Simulation summary

We ran r2SCAN+rVV10 on wurtzite-type GaN with calcium substituted on 8.33% and niobium on 4.17% of the cation sites (zero stress, one Ga₄₂Ca₄Nb₂N₄₈ SQS supercell, best unconstrained minimum-energy path found for switching 48 f.u.) (remark: not checked against measurements) and found that its ΔE_sw (switching barrier) is 96.9 meV per formula unit.
We ran DFT (PBEsol) on polar orthorhombic (Pca21) ZrO2 with Tm on 6.25% of the cation sites and compensating vacancies on 1.56% of the O sites (stress-free, one quasi-random Zr30Tm2O63 cell, uniform polarization reversal with the polar and spacer layers swapping roles) (remark: not checked against measurements) and found that its ΔE_sw (switching barrier) is 33.0 meV per formula unit, its energy of the switched state relative to the initial state, with the dopant sites unchanged is 15.2 meV per formula unit and its spontaneous polarization P_s (half the switched charge along c) is 48.7 μC/cm2.
When wurtzite AlN doped with O (6.25% of anion sites), charge-compensated by cation vacancies (2.08% of cation sites) ((0001) film at -1% biaxial strain, Al47N45O3 cell, uniform polarization reversal through the layered hexagonal structure) is calculated with DFT-LDA (remark: not checked against measurements), the ΔE_sw (switching barrier) is 452.1 meV per formula unit and the energy of the switched state relative to the initial state, with the dopant sites unchanged is 0.0 meV per formula unit.
When Y-doped ferroelectric orthorhombic HfO₂ (Pca2_1) with 12.5% of the cations substituted, the dopants clustered on neighboring sites and charge-compensating vacancies on 3.12% of the O sites (stress-free conditions, Hf₂₈Y₄O₆₂ computational cell, concerted polarization reversal of the whole cell via the tetragonal state) is calculated with DFT (PBEsol) (remark: not checked against measurements), the ΔE_sw (switching barrier) is 32.9 meV per formula unit and the energy of the switched state relative to the initial state, with the dopant sites unchanged is 17.2 meV per formula unit.
When ZrO₂ (polar orthorhombic Pca2₁) doped with Ga on 6.25% of the cation sublattice and charge-balanced by vacancies on 1.56% of O sites (film orientation (001), biaxial strain +3%, one Zr₃₀Ga₂O₆₃ SQS, switching path: uniform, via Pbcm, oxygen through the cation planes) is calculated with DFT (PBEsol) (remark: not checked against measurements; the polar phase is strongly distorted), the ΔE_sw (switching barrier) is 160.0 meV per formula unit, the energy of the switched state relative to the initial state, with the dopant sites unchanged is 6.5 meV per formula unit and the spontaneous polarization P_s (half the switched charge along c) is 75.9 μC/cm2.
We ran DFT (PBEsol) on wurtzite-type AlN with magnesium substituted on 25% and tungsten on 8.33% of the cation sites (zero stress, one Al₃₂Mg₁₂W₄N₄₈ SQS supercell, best unconstrained minimum-energy path found for switching 48 f.u.) (remark: not checked against measurements) and found that its ΔE_sw (switching barrier) is 76.2 meV per formula unit.
When polar orthorhombic (Pca21) Hf0.25Zr0.75O2 with Ca on 6.25% of the cation sites and compensating vacancies on 3.12% of the O sites (stress-free, one quasi-random Zr23Hf7Ca2O62 cell, uniform polarization reversal with oxygen crossing the cation planes, through Pbcm) is calculated with r2SCAN meta-GGA (remark: not checked against measurements), the ΔE_sw (switching barrier) is 142.8 meV per formula unit, the energy of the switched state relative to the initial state, with the dopant sites unchanged is 0.5 meV per formula unit and the spontaneous polarization P_s (half the switched charge along c) is 64.7 μC/cm2.
We ran HSE06 on r2SCAN+rVV10 geometries on wurtzite-type AlN with calcium substituted on 8.33% and zirconium on 8.33% of the cation sites ((0001)-oriented film at -2% biaxial strain, single Al₄₀Ca₄Zr₄N₄₈ special quasirandom structure, lowest unconstrained polarization-switching path found for 48 formula units) (remark: not checked against measurements) and found that its ΔE_sw (switching barrier) is 75.2 meV per formula unit.
We ran HSE06 on r2SCAN+rVV10 geometries on ZrO₂ (polar orthorhombic Pca2₁) doped with Er on 6.25% of the cation sublattice and charge-balanced by vacancies on 1.56% of O sites ((001)-oriented film at 0% biaxial strain, single Zr₃₀Er₂O₆₃ special quasirandom structure, lowest unconstrained polarization-switching path found for 32 formula units) (remark: not checked against measurements) and found that its ΔE_sw (switching barrier) is 28.1 meV per formula unit.
When polar Pca2₁ HfO₂ with cation-site fractions of 6.25% Y and 6.25% Nb ((001)-oriented film at +2% biaxial strain, single Hf₂₈Y₂Nb₂O₆₄ special quasirandom structure, lowest unconstrained polarization-switching path found for 32 formula units) is calculated with r2SCAN+rVV10 (remark: not checked against measurements; the path passes a structure below both polar states; its saddle is one of uniform reversal), the ΔE_sw (switching barrier) is 11.5 meV per formula unit.
When polar Pca2₁ ZrO₂ with cation-site fractions of 6.25% Zn and 6.25% W (zero external stress, single Zr₂₈Zn₂W₂O₆₄ SQS cell, concerted ferroelectric switching via tetragonal geometry) is calculated with DFT-LDA (remark: not checked against measurements), the ΔE_sw (switching barrier) is 27.0 meV per formula unit, the energy of the switched state relative to the initial state, with the dopant sites unchanged is -2.7 meV per formula unit and the spontaneous polarization P_s (half the switched charge along c) is 55.2 μC/cm2.
We ran DFT (PBEsol) on ZrO₂ (polar orthorhombic Pca2₁) doped with La on 6.25% of the cation sublattice and charge-balanced by vacancies on 1.56% of O sites ((111)-oriented film at +2% biaxial strain, single Zr₃₀La₂O₆₃ special quasirandom structure, lowest unconstrained polarization-switching path found for 32 formula units) (remark: not checked against measurements) and found that its ΔE_sw (switching barrier) is 30.1 meV per formula unit.
We ran HSE06 on r2SCAN+rVV10 geometries on polar orthorhombic (Pca21) Hf0.5Zr0.5O2 with Lu on 6.25% of the cation sites and compensating vacancies on 1.56% of the O sites ((111) film at 0% biaxial strain, one quasi-random Hf15Zr15Lu2O63 cell, uniform polarization reversal through the tetragonal structure) (remark: not checked against measurements; probably an upper bound) and found that its ΔE_sw (switching barrier) is 46.8 meV per formula unit.
We ran HSE06 on r2SCAN+rVV10 geometries on HfO₂ (polar orthorhombic Pca2₁) doped with Gd on 6.25% of the cation sublattice and charge-balanced by vacancies on 1.56% of O sites (film orientation (111), biaxial strain -1%, one Hf₃₀Gd₂O₆₃ SQS, switching path: uniform, via Pbcm, oxygen through the cation planes) (remark: not checked against measurements) and found that its ΔE_sw (switching barrier) is 179.7 meV per formula unit.
When Ti-doped polar orthorhombic ZrO₂ (Pca2₁) with Ti on 12.5% of cation sites ((001)-oriented film at -2% biaxial strain, single Zr₂₈Ti₄O₆₄ special quasirandom structure, lowest unconstrained polarization-switching path found for 32 formula units) is calculated with r2SCAN meta-GGA (remark: not checked against measurements; the path passes a structure below both polar states), the ΔE_sw (switching barrier) is 22.2 meV per formula unit.
When wurtzite-type AlN with boron substituted on 4.17% and gadolinium on 4.17% of the cation sites (stress-free, single Al₄₄B₂Gd₂N₄₈ special quasirandom structure, collective polarization reversal through the hexagonal-BN-like intermediate) is calculated with r2SCAN+rVV10 (remark: not checked against measurements), the ΔE_sw (switching barrier) is 273.7 meV per formula unit and the energy of the switched state relative to the initial state, with the dopant sites unchanged is -7.2 meV per formula unit.
We ran DFT-LDA on polar Pca2₁ HfO₂ with cation-site fractions of 6.25% Ba and 6.25% Mo (zero external stress, single Hf₂₈Ba₂Mo₂O₆₄ SQS cell, concerted ferroelectric switching via tetragonal geometry) (remark: not checked against measurements; the tetragonal structure is distorted) and found that its ΔE_sw (switching barrier) is 22.3 meV per formula unit, its energy of the switched state relative to the initial state, with the dopant sites unchanged is -14.2 meV per formula unit and its spontaneous polarization P_s (half the switched charge along c) is 52.9 μC/cm2.
We ran r2SCAN+rVV10 on Sn-doped polar orthorhombic ZrO₂ (Pca2₁) with Sn on 6.25% of cation sites (biaxially strained (-2%) (111) film, single Zr₃₀Sn₂O₆₄ SQS, coherent polarization reversal by exchange of the polar and nonpolar spacer layers) (remark: not checked against measurements) and found that its ΔE_sw (switching barrier) is 33.4 meV per formula unit, its energy of the switched state relative to the initial state, with the dopant sites unchanged is 0.0 meV per formula unit, its spontaneous polarization P_s (half the switched charge along c) is 57.4 μC/cm2 and its OOP spontaneous polarization is 34.3 μC/cm2.
We ran DFT-LDA on polar Pca2₁ Hf₀.₅Zr₀.₅O₂ with cation-site fractions of 9.38% Sc and 9.38% P (zero stress, one Hf₁₃Zr₁₃Sc₃P₃O₆₄ SQS supercell, best unconstrained minimum-energy path found for switching 32 f.u.) (remark: not checked against measurements; may be too low) and found that its ΔE_sw (switching barrier) is 68.4 meV per formula unit.
We ran r2SCAN meta-GGA on wurtzite-type AlN with beryllium substituted on 4.17% and tin on 4.17% of the cation sites (zero stress, one Al₄₄Be₂Sn₂N₄₈ SQS supercell, best unconstrained minimum-energy path found for switching 48 f.u.) (remark: not checked against measurements) and found that its ΔE_sw (switching barrier) is 86.9 meV per formula unit.
We ran DFT-LDA on polar Pca2₁ HfO₂ with cation-site fractions of 6.25% La and 6.25% Ta ((001) film, -2% biaxial strain, Hf₂₈La₂Ta₂O₆₄ SQS cell, homogeneous polarization switching via the tetragonal phase) (remark: not checked against measurements) and found that its ΔE_sw (switching barrier) is 54.3 meV per formula unit, its energy of the switched state relative to the initial state, with the dopant sites unchanged is -6.8 meV per formula unit and its spontaneous polarization P_s (half the switched charge along c) is 59.1 μC/cm2.
We ran r2SCAN+rVV10 on ZrO₂ (polar orthorhombic, No. 29) doped with Al on 6.25% of cation sites and H on 3.12% of anion sites (zero external stress, single Zr₃₀Al₂O₆₂H₂ SQS cell, concerted ferroelectric switching via tetragonal geometry) (remark: not checked against measurements) and found that its ΔE_sw (switching barrier) is 45.5 meV per formula unit, its energy of the switched state relative to the initial state, with the dopant sites unchanged is 35.7 meV per formula unit and its spontaneous polarization P_s (half the switched charge along c) is 48.0 μC/cm2.
We ran DFT (PBEsol) on wurtzite-type GaN with zinc substituted on 8.33% and silicon on 8.33% of the cation sites ((0001)-oriented film at -2% epitaxial strain, biaxial, one Ga₄₀Zn₄Si₄N₄₈ special quasirandom structure, uniform switching through the hexagonal layered (h-BN-type) phase) (remark: not checked against measurements) and found that its ΔE_sw (switching barrier) is 616.6 meV per formula unit, its energy of the switched state relative to the initial state, with the dopant sites unchanged is 0.8 meV per formula unit and its spontaneous polarization P_s (half the switched charge along c) is 143.7 μC/cm2.
We ran r2SCAN+rVV10 on wurtzite-type AlN with magnesium substituted on 16.7% and zirconium on 16.7% of the cation sites ((0001)-oriented film at 0% epitaxial strain, biaxial, one Al₃₂Mg₈Zr₈N₄₈ special quasirandom structure, uniform switching through the hexagonal layered (h-BN-type) phase) (remark: not checked against measurements) and found that its ΔE_sw (switching barrier) is 255.5 meV per formula unit, its energy of the switched state relative to the initial state, with the dopant sites unchanged is -6.0 meV per formula unit and its spontaneous polarization P_s (half the switched charge along c) is 114.9 μC/cm2.